[DFT (PBE)] TiSiC2 (space group P3m1), +1.2% (0001) biaxial strain: static dielectric constant = 19.3
[DFT (PBEsol)] ZnWO4 (zinc tungstate), 2D sheet, biaxial in-plane strain ε = -1%: electron affinity = 4.09 eV
[DFT (r2SCAN)] ZnSrOTe (space group Cmcm): calculated band gap = 0.94 eV
[DFT (PBEsol)] Pt3InAgO8 (space group R3m): formation energy = -0.70 eV per atom
[HSE06@PBE] BiAsO4 (space group I41/a): calculated smallest direct gap = 4.324 eV
[DFT (r2SCAN)] Y2GeSiO7 (space group Cm), +1.5% uniaxial strain along [001]: calculated band gap = 5.12 eV
[WC] GaAlN2 (space group P4/mmm), -1.6% biaxial strain in the (001) plane: energy relative to the unstrained cell = 6.610 meV/atom
[DFT (PBE)] FeMn2Te3 (space group R-3c), at 2 gigapascals: density of states within about 0.4 eV of the Fermi level = 1.037 states/eV per atom, spin polarisation near the Fermi level = -36.13 %, largest spin moment on one atom = 2.823 μB